DFT results

Task: estimate the ωB97X-D3(BJ) result for the gas-phase oxidative addition NbHCp2 + SiH2Cl2 → NbH2(SiHCl2)Cp2.
Answer: Hirshfeld charge on the Nb in the product 0.40 e